Crystal  Method  Remark  Result
Ti5Si3 on Si(111), with segregated Sb  r2SCAN with HSE06 band edges  this method failed its lab check  n-SBH 0.47 eV; p-SBH 0.65 eV
Pd on AlGaAs2(001)  r²SCAN  -  interfacial energy -1.16 J m⁻²
ScNi/BeTe (001) contact  r2SCAN with HSE06 band edges  this method failed its lab check  n-SBH 1.43 eV; p-SBH 0.98 eV
MgPd (110) deposited on YNiBi (110)  r2SCAN+rVV10  this method failed a lab check: work of separation  work per unit area to separate the interface into two free surfaces 2.19 J m⁻²